Simulation summary

r2SCAN gives NbB2 in P6/mmm a formation energy of -0.76 eV/atom. In experiments on NbB2 (P6/mmm), the formation enthalpy is -60 kcal/mol (298 K).